Calculated properties

compound, space group, case, method, remark, result
AlB4N5, No. 160, at 15 GPa, r2SCAN-L, -, cell volume per atom 6.5 Å3/atom
L10 NiFe, P4/mmm, +1.5% uniaxial strain along [100], DFT-HSE06, without LO-TO splitting, highest Γ-point phonon frequency 252 cm⁻¹